First-principles data

1. Mg2HgSeTe2 in #119: PET-OMAD-S (machine-learned potential) formation energy -0.7 eV atom⁻¹
2. CdAlS2F in #123: revPBE formation energy -1.1 eV atom⁻¹